DFT results

ordered IrPTe₀.₇₅S₀.₂₅ (R3) ((0001) plane strained biaxially by +3%) was studied in MACE-MPA-0 (machine-learned potential), where its volume per atom equals 18.8 Å³/atom.
RbK₂F₃ (Immm) was studied in LDA, where its formation energy per atom equals -2.98 eV per atom.
Nb₂CuRh (C2/m) was studied in r2SCAN, where its volume per atom equals 15.2 Å³/atom.
Within GLLB-SC, AlBP2 (Pmn21) (+0.75% uniaxial strain along [100]) is found to have a theoretical direct gap Eg,dir of 1.189 eV.